DFT results

PdGeO4 [Cmmm, orthorhombic], (010) facet by r2SCAN meta-GGA -> specific surface energy 1.39 J m⁻²